Calculated properties

cesium rhenium oxide Cs$_4$Re$_2$O$_9$ [P2$_1$]
functional: r²SCAN
net magnetic moment μ: 0.00 μ_B/atom

Ga4 Ge3 O24 Pb1 Sb4 [Pmm2]
functional: r²SCAN
volume per atom: 10.6 Å3/atom